Compound	Space group	System	Functional	Remark	Result
solid Cr(acac)3	-	molecular crystal, space group P21/c, 4 formula units per primitive cell	r2SCAN+rVV10//rev-vdW-DF2	the same calculation in rev-vdW-DF2 missed its lab check on differences between like compounds; melting and decomposition are ignored	log10 vapour pressure (Pa) at 25 °C -5.9; log10 vapour pressure (Pa) at 75 °C -2.3; log10 vapour pressure (Pa) at 125 °C 0.5; log10 vapour pressure (Pa) at 175 °C 2.6; temperature giving 1 Torr saturation vapor pressure over the solid 437 K
excess Ru atom dissolved in methylated organosilicate (SiCOH), one –CH3 per Si	-	charge q = +2, EF − E_VBM = Eg/2, mean of the per-cell minimum-energy sites	DD-PBE0 on r2SCAN geometries	not checked against measurements; the glass is a bond-switching model	E_sol vs. isolated Ru atom 0.65 eV
substitutional Sb at the Ti site 1.8 Å below the Si-terminated C54-TiSi2(111) surface	-	Sb relaxes to an off-site position, axes chosen so that a < b < c	BEEF-vdW on rescaled rev-vdW-DF2 geometries	the same calculation in rev-vdW-DF2 missed its lab check on pure metals; the clean surface is partly reconstructed	substitution energy E_sub with SbH3 gas minus 3/2 H2 as the Sb reservoir and solid Ti as the Ti reservoir 1.53 eV; E_seg (vs. equivalent site 4.7 Å deep, negative when this site is preferred) -2.28 eV
gaseous MoF5	-	-	ωB97X-D3(BJ)	-	molecular dipole moment 0.73 D
the reaction CH3CHO* → CH3CO* + H* on Al/Rh-terminated RhAl(110)	-	-	optB88-vdW//rev-vdW-DF2	the same calculation in rev-vdW-DF2 missed its lab check	Ea from the adsorbed reactant 0.47 eV; ETS relative to the gas-phase reactant -0.60 eV
combined attack of HF and H3O⁺ on a Hf(OH)3-OHf(OH)3 cluster representing HfO2 with Hf–O bond rupture in aqueous medium	-	microsolvated by 3 additional H2O, c(preassociated etchant) = 1 mol/L, entering ligand first adds to the metal center	ωB97M-V/C-PCM//B3LYP-D4	this method missed its lab check; the change with temperature is unreliable; the metal has fewer neighbors than in many solids, so may react far more easily than its film; the metal may hold too few waters; ωB97M-V's barriers on metals are below measured ones; forms with a further bridge, which can be much lower, were left out	log10(k_Eyring/s⁻¹) per bond at 80 °C with 1 mol/L pre-associated etchant 0.2
Al(CH3)2Cl + SiCl2 → Al(SiCl3)(CH3)2 (insertion, gas phase)	-	-	collision-limit rate theory on ωB97M-V//ωB97X-D3(BJ)	this method missed its lab check on rates; no saddle was found, and the real rate may be far lower; may be far slower at low pressure	log10 P_rxn per collision (upper limit, 300 °C, high-P limit) -0.3; log10 P_rxn per collision (upper limit, 400 °C, high-P limit) -0.8
the reaction H2O* → OH* + H* on Ru(10-15) precovered with 13.3 O per nm²	-	1.35 nm² cell	r2SCAN+rVV10//rev-vdW-DF2	the same calculation in rev-vdW-DF2 missed its lab check on clean surfaces' barriers; the layer rearranges into a higher form than its reference, and a lower one may exist; the barrier may be too high, as the path starts above the reactants' lowest state; the search may have missed a lower arrangement of the layer	Ea from the adsorbed reactant 2.29 eV; reverse reaction barrier with respect to separately adsorbed products 1.12 eV
a-In–Ga–Zn–O with cation ratio In:Ga:Zn = 1:2:1	-	Ga atom (neighbours O at 1.83, 1.83, 1.84 and 1.86 Å; nearest metal Zn at 3.09 Å; 4.48 Å from the defect) at an O vacancy (charge +1; the missing O was bonded to 3 Ga; nearest metals Ga at 1.8 Å, Ga at 1.8 Å, Ga at 2.4 Å, Ga at 3.3 Å and Zn at 3.4 Å)	r²SCAN	a learned potential made the glass; this form is never the stable one in HSE06	Ns↑ − Ns↓ in the atom's PAW sphere 0.001 electrons; p-projected spin density integrated over the atomic PAW sphere 0.001 electrons; nd↑ − nd↓ in the atom's PAW sphere 0.001 electrons
F in place of one Ti atom 5.1 Å below the Si/Ti-terminated TiSi(210) surface	-	axes b < c < a, F relaxes off the site	rev-vdW-DF2	this method missed its lab check on pure metals	formation energy of substitutional F on the Ti site relative to HF(g) − 1/2 H2(g) and Ti(s) 3.86 eV
second transition state in the aqueous cleavage of the Sn-O bond of Sn(OH)3-OSn(OH)3 (a cluster model of SnO2) by two HF	-	3 further explicit waters, etchant at 1 mol/L, its parts already together, a path on which the metal first binds the new group; at this point: Sn-F forms and H transfer	ωB97M-V/SMD//B3LYP-D4	-	bond order (Wiberg) of the Sn–O linkage to the departing fragment 0.40; central Sn atomic charge (IAO) 2.03 e; intrinsic atomic orbital (IAO) charge of the departing oxygen -0.85 e; forming-bond Sn–F Wiberg index 0.05
silicon nitride	P6_3/m, hexagonal	β-Si3N4 structure, uniaxial tensile stress along [10-10]	r²SCAN	-	transverse strain perpendicular to the loading direction and to [0001] at 1% tensile strain -0.4 %; transverse strain perpendicular to the loading direction and to [0001] at 2.5% tensile strain -1.0 %; transverse strain perpendicular to the loading direction and to [0001] at 5% tensile strain -2.0 %; transverse strain perpendicular to the loading direction and to [0001] at 7.5% tensile strain -3.0 %; transverse strain perpendicular to the loading direction and to [0001] at 10% tensile strain -3.9 %; transverse strain perpendicular to the loading direction and to [0001] at 12.5% tensile strain -4.7 %
zincblende aluminum phosphide	F-43m, cubic	W atom occupying an Al lattice site, charge state +1, 2 unpaired electrons, free-carrier scattering neglected, defect concentration 1 × 10²⁰ cm⁻³	HSE06 (partly with r2SCAN force constants) + T-matrix and Boltzmann transport	the same calculation in r2SCAN missed its lab check on dopants that give free carriers; leaves out scattering by the defect's spin or reorientation	lattice thermal conductivity κL at 300 K in the mass-only approximation for defect scattering 40.1 W/mK
La2RhIn8	P4/mmm	r2SCAN structure	r2SCAN + SOC	-	a-axis ρ₀λ figure of merit in the constant-mean-free-path approximation 14.9 ×10⁻¹⁶ Ω m²; (ρ₀λ)_c, constant mean free path 34.8 ×10⁻¹⁶ Ω m²; product of bulk resistivity and electron mean free path ρ0λ (constant λ, conductivity averaged over directions) 18.4 ×10⁻¹⁶ Ω m²
fcc iridium	-	substitutional Al atom	GGA-PBEsol	this method missed its lab check	one third of the trace of the isotropic elastic dipole tensor, Tr(P)/3 (positive if the defect expands the lattice) -1.3 eV
bare (0001)-oriented cobalt surface	-	C atom (bonded to H and 2 C, and to Co of the surface; C-C 1.42 to 1.44 Å, C-surface Co 2.04 Å; one of 3 alike) of intact adsorbed aniline, coverage 1.19 × 10¹⁴ cm⁻²	RPBE ΔSCF on r2SCAN+rVV10 geometries	its lab check passed, but had no case like this	binding energy of the C 1s photoemission line (zero at the Fermi level, calibrated using one measured line) 284.50 eV